First-principles data

According to vdW-DF-cx, IrCoW (Imma) (remark: doubtful: it includes the strain energy of another functional's geometry) has an enthalpy of mixing ΔH_mix from the Fd-3m end members WCo2 and WIr2 of -99.50 meV/atom.